crystal  symmetry  theory  remark  maximum local magnetic moment [Bohr magnetons]  saturation magnetization [T]  energy of the lowest non-ferromagnetic order relative to the ferromagnetic state [meV per magnetic atom]
NaYbSiO<sub>4</sub>  No. 62  r²SCAN  the magnetic order is undecided  0.95  0.13  0.0